Relaxed structures from a DFT study of these cases:
- cleavage on the (100) plane of SiC (F-43m)
- the (100) surface of SiC (F-43m); cut between atomic planes 1.09 Å apart, with Si outermost on one side and C on the other

They can include metastable forms, forms that only their symmetry keeps from distorting, and reference structures, such as a clean host or a free molecule. Many lattices were held, and may come from another functional. Learned potentials proposed many of the starting structures, and made any amorphous part.

A slab (9 C and 9 Si atoms), relaxed in r2SCAN with the first 4 atoms held:
18
Lattice="3.0794 0 0 0 3.0794 0 0 0 31" pbc="T T F"
Si 0 0 13.871
C 1.54 0 14.96
Si 1.54 1.54 16.049
C 0 1.54 17.137
C 1.54 0 6.413
Si 1.54 1.54 7.328
C 0 1.54 8.444
Si 0 0 9.511
C 1.54 0 10.607
Si 1.54 1.54 11.693
C 0 1.54 12.785
Si 0 0 18.225
C 1.54 0 19.315
Si 1.54 1.54 20.402
C 0 1.54 21.492
Si 0 0 22.578
C 1.54 0 23.66
Si 1.54 1.54 24.769

A slab (9 C and 9 Si atoms, net moment 1.2 μB), relaxed in r2SCAN with the first 4 atoms held:
18
Lattice="3.0794 0 0 0 3.0794 0 0 0 31" pbc="T T F"
Si 0 0 13.871
C 1.54 0 14.96
Si 1.54 1.54 16.049
C 0 1.54 17.137
C 1.54 0 6.371
Si 1.54 1.54 7.298
C 0 1.54 8.437
Si 0 0 9.518
C 1.54 0 10.608
Si 1.54 1.54 11.693
C 0 1.54 12.783
Si 0 0 18.226
C 1.54 0 19.314
Si 1.54 1.54 20.403
C 0 1.54 21.491
Si 0 0 22.578
C 1.54 0 23.659
Si 1.54 1.54 24.769

A slab (9 C and 9 Si atoms), relaxed in r2SCAN with the first 4 atoms held:
18
Lattice="3.0794 0 0 0 3.0794 0 0 0 31" pbc="T T F"
Si 0.001 3.079 13.871
C 1.54 3.079 14.96
Si 1.54 1.539 16.049
C 0.001 1.539 17.137
Si 0.001 3.079 5.95
C 0.001 1.539 7.084
C 0.001 1.539 8.428
Si 0.001 3.079 9.498
C 1.54 3.079 10.601
Si 1.54 1.539 11.695
C 0.001 1.539 12.78
Si 0.001 3.079 18.228
C 1.54 3.079 19.313
Si 1.54 1.539 20.406
C 0.001 1.539 21.49
Si 0.001 3.079 22.58
C 1.54 3.079 23.658
Si 1.54 1.539 24.771

A slab (18 C and 18 Si atoms), relaxed in r2SCAN with the first 8 atoms held:
36
Lattice="3.0794 -3.0794 0 3.0794 3.0794 0 0 0 31" pbc="T T F"
Si 0.001 0 13.871
Si 3.08 0 13.871
C 1.541 0 14.96
C 4.62 0 14.96
Si 1.541 -1.54 16.049
Si 1.541 1.539 16.049
C 3.08 -1.54 17.137
C 3.08 1.539 17.137
Si 0.001 0 5.947
Si 3.08 0 5.947
C 3.08 -1.54 7.083
C 3.08 1.539 7.083
C 3.08 -1.54 8.426
C 3.08 1.539 8.426
Si 0.001 0 9.497
Si 3.08 0 9.497
C 1.541 0 10.599
C 4.62 0 10.599
Si 1.541 -1.54 11.695
Si 1.541 1.539 11.695
C 3.08 -1.54 12.779
C 3.08 1.539 12.779
Si 0.001 0 18.229
Si 3.08 0 18.229
C 1.541 0 19.314
C 4.62 0 19.314
Si 1.541 -1.54 20.407
Si 1.541 1.539 20.407
C 3.08 -1.54 21.492
C 3.08 1.539 21.492
Si 0.001 0 22.582
Si 3.08 0 22.582
C 1.541 0 23.66
C 4.62 0 23.66
Si 1.541 -1.54 24.773
Si 1.541 1.539 24.773

A slab (18 C and 18 Si atoms), relaxed in r2SCAN with the first 8 atoms held:
36
Lattice="0 3.0794 0 -6.1588 0 0 0 0 31" pbc="T T F"
Si -6.158 3.079 13.871
Si -3.079 3.079 13.871
C -4.618 3.079 14.96
C -1.539 3.079 14.96
Si -4.618 1.539 16.049
Si -1.539 1.539 16.049
C -6.158 1.539 17.137
C -3.079 1.539 17.137
Si -6.158 3.079 5.981
Si -3.079 3.079 5.981
C -6.158 1.539 7.086
C -3.079 1.539 7.086
C -6.158 1.539 8.435
C -3.079 1.539 8.435
Si -6.158 3.079 9.498
Si -3.079 3.079 9.498
C -4.618 3.079 10.603
C -1.539 3.079 10.603
Si -4.618 1.539 11.695
Si -1.539 1.539 11.695
C -6.158 1.539 12.78
C -3.079 1.539 12.78
Si -6.158 3.079 18.228
Si -3.079 3.079 18.228
C -4.618 3.079 19.314
C -1.539 3.079 19.314
Si -4.618 1.539 20.405
Si -1.539 1.539 20.405
C -6.158 1.539 21.491
C -3.079 1.539 21.491
Si -6.158 3.079 22.58
Si -3.079 3.079 22.58
C -4.618 3.079 23.659
C -1.539 3.079 23.659
Si -4.618 1.539 24.771
Si -1.539 1.539 24.771

A slab (18 C and 18 Si atoms), relaxed in r2SCAN with the first 8 atoms held:
36
Lattice="0 3.0794 0 -6.1588 0 0 0 0 31" pbc="T T F"
Si -3.081 3.079 13.871
Si -0.001 3.079 13.871
C -4.62 3.079 14.96
C -1.541 3.079 14.96
Si -4.62 1.539 16.049
Si -1.541 1.539 16.049
C -3.081 1.539 17.137
C -0.001 1.539 17.137
C -5.469 3.079 6.499
C -0.692 3.079 6.499
Si -4.789 1.539 7.307
Si -1.372 1.539 7.307
C -3.081 1.539 8.211
C -0.001 1.539 8.623
Si -3.081 3.079 9.41
Si -0.001 3.079 9.627
C -4.567 3.079 10.604
C -1.594 3.079 10.604
Si -4.587 1.539 11.693
Si -1.574 1.539 11.693
C -3.081 1.539 12.803
C -0.001 1.539 12.758
Si -3.081 3.079 18.23
Si -0.001 3.079 18.226
C -4.624 3.079 19.314
C -1.538 3.079 19.314
Si -4.627 1.539 20.405
Si -1.534 1.539 20.405
C -3.081 1.539 21.478
C -0.001 1.539 21.504
Si -3.081 3.079 22.56
Si -0.001 3.079 22.6
C -4.609 3.079 23.659
C -1.552 3.079 23.659
Si -4.463 1.539 24.762
Si -1.698 1.539 24.762

A slab (36 C and 36 Si atoms), relaxed in r2SCAN with the first 16 atoms held:
72
Lattice="6.1588 0 0 0 6.1588 0 0 0 31" pbc="T T F"
Si 0.001 0 13.871
Si 3.08 0 13.871
Si 0.001 3.079 13.871
Si 3.08 3.079 13.871
C 1.541 0 14.96
C 4.62 0 14.96
C 1.541 3.079 14.96
C 4.62 3.079 14.96
Si 1.541 1.539 16.049
Si 4.62 1.539 16.049
Si 1.541 4.619 16.049
Si 4.62 4.619 16.049
C 0.001 1.539 17.137
C 3.08 1.539 17.137
C 0.001 4.619 17.137
C 3.08 4.619 17.137
Si 0.001 0 5.947
Si 3.08 0 5.947
Si 0.001 3.079 5.947
Si 3.08 3.079 5.947
C 0.001 1.539 7.083
C 3.08 1.539 7.083
C 0.001 4.619 7.083
C 3.08 4.619 7.083
C 0.001 1.539 8.426
C 3.08 1.539 8.426
C 0.001 4.619 8.426
C 3.08 4.619 8.426
Si 0.001 0 9.497
Si 3.08 0 9.497
Si 0.001 3.079 9.497
Si 3.08 3.079 9.497
C 1.541 0 10.599
C 4.62 0 10.599
C 1.541 3.079 10.599
C 4.62 3.079 10.599
Si 1.541 1.539 11.695
Si 4.62 1.539 11.695
Si 1.541 4.619 11.695
Si 4.62 4.619 11.695
C 0.001 1.539 12.779
C 3.08 1.539 12.779
C 0.001 4.619 12.779
C 3.08 4.619 12.779
Si 0.001 0 18.229
Si 3.08 0 18.229
Si 0.001 3.079 18.229
Si 3.08 3.079 18.229
C 1.541 0 19.314
C 4.62 0 19.314
C 1.541 3.079 19.314
C 4.62 3.079 19.314
Si 1.541 1.539 20.407
Si 4.62 1.539 20.407
Si 1.541 4.619 20.407
Si 4.62 4.619 20.407
C 0.001 1.539 21.492
C 3.08 1.539 21.492
C 0.001 4.619 21.492
C 3.08 4.619 21.492
Si 0.001 0 22.582
Si 3.08 0 22.582
Si 0.001 3.079 22.582
Si 3.08 3.079 22.582
C 1.541 0 23.66
C 4.62 0 23.66
C 1.541 3.079 23.66
C 4.62 3.079 23.66
Si 1.541 1.539 24.773
Si 4.62 1.539 24.773
Si 1.541 4.619 24.773
Si 4.62 4.619 24.773

A slab (36 C and 36 Si atoms), relaxed in r2SCAN with the first 20 atoms held:
72
Lattice="6.1588 0 0 0 6.1588 0 0 0 32.1" pbc="T T F"
C 1.54 0 13.871
C 4.619 0 13.871
C 1.54 3.079 13.871
C 4.619 3.079 13.871
Si 1.54 1.54 14.96
Si 4.619 1.54 14.96
Si 1.54 4.619 14.96
Si 4.619 4.619 14.96
C 0 1.54 16.049
C 3.079 1.54 16.049
C 0 4.619 16.049
C 3.079 4.619 16.049
Si 0 0 17.137
Si 3.079 0 17.137
Si 0 3.079 17.137
Si 3.079 3.079 17.137
C 1.54 0 18.226
C 4.619 0 18.226
C 1.54 3.079 18.226
C 4.619 3.079 18.226
Si 4.619 1.443 6.109
Si 1.54 1.929 6.506
Si 1.54 4.231 6.501
C 3.128 1.518 7.322
C 6.11 1.518 7.322
C 0.024 4.633 7.369
C 3.055 4.633 7.369
Si 3.112 3.099 8.419
Si 6.126 3.098 8.419
Si 3.087 6.143 8.409
Si 6.151 6.143 8.409
C 1.54 0.014 9.512
C 4.619 0.002 9.511
C 1.54 3.065 9.514
C 4.619 3.075 9.529
Si 1.54 1.54 10.607
Si 4.619 1.53 10.611
Si 1.54 4.619 10.591
Si 4.619 4.627 10.607
C 3.081 1.539 11.697
C 6.157 1.539 11.697
C 0.002 4.62 11.69
C 3.078 4.62 11.69
Si 0 0 12.782
Si 3.079 0 12.782
Si 0 3.079 12.781
Si 3.079 3.08 12.781
Si 1.542 1.564 19.316
Si 4.617 1.564 19.316
Si 1.542 4.594 19.316
Si 4.617 4.594 19.316
C 0 1.586 20.397
C 3.079 1.58 20.411
C 0 4.573 20.398
C 3.079 4.579 20.411
Si 0 0 21.378
Si 3.079 0 21.413
Si 0 3.079 21.584
Si 3.079 3.079 21.592
C 1.52 0 22.404
C 4.639 0 22.404
C 1.537 3.08 22.777
C 4.622 3.079 22.777
Si 1.515 1.376 23.691
Si 4.644 1.376 23.692
Si 1.515 4.783 23.691
Si 4.644 4.783 23.692
C 3.079 0.697 24.48
C 3.079 5.462 24.48
C 0 0.835 24.647
C 0 5.325 24.646
Si 0.002 0 26.31

A slab (36 C and 36 Si atoms, net moment 1.5 μB), relaxed in r2SCAN with the first 20 atoms held:
72
Lattice="6.1588 0 0 0 6.1588 0 0 0 32.1" pbc="T T F"
C 1.54 0 13.871
C 4.619 0 13.871
C 1.54 3.079 13.871
C 4.619 3.079 13.871
Si 1.54 1.54 14.96
Si 4.619 1.54 14.96
Si 1.54 4.619 14.96
Si 4.619 4.619 14.96
C 0 1.54 16.049
C 3.079 1.54 16.049
C 0 4.619 16.049
C 3.079 4.619 16.049
Si 0 0 17.137
Si 3.079 0 17.137
Si 0 3.079 17.137
Si 3.079 3.079 17.137
C 1.54 0 18.226
C 4.619 0 18.226
C 1.54 3.079 18.226
C 4.619 3.079 18.226
Si 4.619 1.644 6.126
Si 1.54 1.798 6.319
Si 1.54 4.163 6.441
C 3.119 1.537 7.317
C 6.119 1.537 7.317
C 0.086 4.62 7.386
C 2.993 4.62 7.386
Si 3.081 0.003 8.397
Si 6.157 0.003 8.397
Si 3.104 3.069 8.43
Si 6.134 3.069 8.43
C 1.54 0.015 9.512
C 4.619 0.002 9.499
C 1.54 3.062 9.525
C 4.619 3.08 9.531
Si 1.54 1.535 10.614
Si 4.619 1.53 10.607
Si 1.54 4.621 10.59
Si 4.619 4.629 10.602
C 3.083 1.537 11.698
C 6.155 1.537 11.698
C 0.001 4.622 11.689
C 3.078 4.622 11.689
Si 3.08 3.08 12.78
Si 6.158 3.08 12.78
Si 0 6.158 12.783
Si 3.079 6.158 12.783
Si 1.542 1.565 19.315
Si 4.617 1.565 19.315
Si 1.542 4.594 19.315
Si 4.617 4.594 19.315
C 0 1.586 20.397
C 3.079 1.579 20.411
C 0 4.573 20.397
C 3.079 4.579 20.411
Si 0 0 21.377
Si 3.079 0 21.414
Si 0 3.08 21.582
Si 3.079 3.079 21.591
C 1.52 0 22.404
C 4.639 0 22.404
C 1.536 3.079 22.777
C 4.623 3.079 22.777
Si 1.515 1.376 23.691
Si 4.644 1.376 23.691
Si 1.515 4.783 23.691
Si 4.644 4.782 23.691
C 3.079 0.696 24.481
C 3.079 5.462 24.481
C 0 0.832 24.646
C 0 5.326 24.646
Si 0 0 26.31

A slab (18 C and 18 Si atoms), relaxed in r2SCAN with the first 8 atoms held:
36
Lattice="3.0794 -3.0794 0 3.0794 3.0794 0 0 0 31" pbc="T T F"
Si -0.001 0 13.871
Si 3.079 0 13.871
C 1.539 0 14.96
C 4.619 0 14.96
Si 1.539 -1.54 16.049
Si 1.539 1.54 16.049
C 3.079 -1.54 17.137
C 3.079 1.54 17.137
C 4.619 -0.614 6.058
C 4.619 0.613 6.059
Si 1.539 -1.201 7.38
Si 1.539 1.201 7.38
C 3.079 -1.54 8.426
C 3.079 1.539 8.427
Si 3.117 0 9.515
Si 6.12 0 9.515
C 1.539 0 10.584
C 4.619 0 10.626
Si 1.539 -1.532 11.694
Si 1.539 1.532 11.693
C 3.079 -1.54 12.782
C 3.079 1.54 12.782
Si 3.079 -3.079 18.226
Si 3.079 -0.001 18.226
C 1.539 0 19.315
C 4.618 0 19.315
Si 1.543 1.54 20.404
Si 4.615 1.54 20.404
C 3.079 -1.539 21.483
C 3.078 1.54 21.5
Si 3.076 -3.067 22.579
Si 3.077 -0.012 22.579
C 1.539 0.001 23.659
C 4.618 0 23.66
Si 4.403 1.54 24.74
Si 1.701 1.54 24.769
